DFT results

monoclinic Ga₂O₃ was studied in strained cells' levels (r2SCAN, without spin-orbit coupling), where its electron DP constant equals 7.4 eV.
Within strained cells' levels (r2SCAN, without spin-orbit coupling), MoO₃ (space group No. 7) (temperature: 900, bands: hse06, carriers: electrons, doping: 19) is found to have an electron DP constant of 2.6 eV.
Within strained cells' levels (r2SCAN, without spin-orbit coupling), Sr₂AuSb (space group No. 225) (temperature: 300, bands: hse06, carriers: electrons, doping: 19) is found to have an electron DP constant of 3.0 eV.
Sr₂AuBi (space group No. 225) (temperature: 600, bands: hse06, carriers: electrons, doping: 19) was studied in strained cells' levels (r2SCAN, without spin-orbit coupling), where its electron DP constant equals 3.2 eV.
W5MoTe12 (space group P-62m) (temperature: 900, bands: hse06, carriers: electrons, doping: 19) was studied in strained cells' levels (r2SCAN, without spin-orbit coupling), where its electron DP constant equals 2.7 eV.
Within strained cells' levels (r2SCAN, without spin-orbit coupling), ordered CdSe₀.₈S₀.₂ (space group No. 156) is found to have an electron DP constant of 4.1 eV.
Within strained cells' levels (r2SCAN, without spin-orbit coupling), cubic SrGeO₃ (temperature: 300, bands: hse06, carriers: electrons, doping: 19) is found to have an electron DP constant of 12.0 eV.
MgHgSi2As4 (space group I-4) was studied in strained cells' levels (r2SCAN, without spin-orbit coupling), where its electron DP constant equals 5.8 eV.